Computed values

Q: What does rev-vdW-DF2 give for ordered Cd$_{0.5}$Hg$_{0.5}$O (P2$_1$/c) (superlattice period 2 + 2)?
A: The median energy of optical excitations is 3.899 eV.